SrLaMgTaO₆ (P2₁) by r2SCAN meta-GGA -> density ρ 6.90 g/cc, E_hull (compound itself excluded from the hull) -16 meV per atom, E_coh 6.65 eV/atom
(201) Cu₅S₃ surface (C2/m) by DFT (PBEsol) -> WF 5.42 eV
LaPtN (P4₂/mmc) by r2SCAN meta-GGA -> mean atomic volume 18.4 Å³/atom
In₈W₇Se₂₂ (P6̄) by HSE06 hybrid DFT -> computed band gap 0.57 eV
(111) thortveitite-type In₂Ge₂O₇ surface by r²SCAN+rVV10 -> surface energy σ 1.29 J/m^2
Cs₂Ba₂TiNb₂O₁₀ (Cmce) by r2SCAN meta-GGA -> bulk modulus B 56 GPa
Gd₄SiO₄(AsO₄)₃ (P4̄m2) by r2SCAN meta-GGA (remark: the magnetic order is undecided) -> total magnetic moment per atom 0.04 μB per atom
Ba10CuB5N12 (Imma) by HSE06 with spin-orbit coupling -> computed band gap 1.96 eV
GaSn₄I₆Br₃Cl₄ (P3̄) by HSE06+D3 -> total magnetic moment per atom 0.00 μB per atom
Sr2TiSiO6 (Fm-3m) by r2SCAN meta-GGA -> total magnetic moment per atom 0.00 μB per atom
W4O11Te2 (I4/mmm) by r2SCAN meta-GGA -> density ρ 7.13 g/cc, E_hull (compound itself excluded from the hull) 101 meV per atom, E_coh 5.91 eV/atom, DOS(EF) 0.20 per eV per atom
Ni₃IrN (Pm3̄m) by r2SCAN meta-GGA (remark: the magnetic order is undecided) -> max. atomic moment 0.08 Bohr magnetons, μ_0M_s 0.05 T, unsigned degree of spin polarisation at EF 1 %, energy of the lowest non-ferromagnetic order relative to the ferromagnetic state 0.0 meV per magnetic atom
GeSi₅C₆ (P31m) by r²SCAN+rVV10 -> enthalpy of formation -0.21 eV/atom
Y₆Mg₂₃ (Fm3̄m) by BEEF-vdW -> enthalpy of formation -0.06 eV/atom
(001) Ge₃₄Sb₅ surface (P1̄) by RPBE (remark: relaxed again to a volume 9% larger than its try's) -> DFT (RPBE) adsorption energy for H* -0.28 eV, adsorption energy of OH calculated with the RPBE functional -0.30 eV, ΔE_H* − ΔE_OH* from RPBE 0.02 eV
La₃GeTe₂ (I4/mmm) by r2SCAN meta-GGA -> density ρ 6.17 g/cc, E_hull (compound itself excluded from the hull) 49 meV per atom, E_coh 4.98 eV/atom, DOS(EF) 0.46 per eV per atom